Calculated properties

Within r2SCAN meta-GGA, Nb₅Co₄Ge in P1, triclinic is found to have a site magnetic moment (max.) of 0.88 μB, a μ_0M_s of 0.00 T, an unsigned degree of spin polarisation at EF of 0.00 % and an E(lowest non-FM order) − E(FM) of -78 meV per magnetic atom.